Mn₃ZnCaSi₅O₁₅ in No. 2 / r2SCAN+U / net magnetic moment μ 0.00 μB/atom
Mn₃ScSi₂ in No. 191 / r2SCAN / net magnetic moment μ 0.00 μB/atom
VCoKS₃ in No. 11 / r2SCAN / net magnetic moment μ 0.16 μB/atom
OsLiNaCl₆ in No. 163 / r2SCAN / net magnetic moment μ 0.00 μB/atom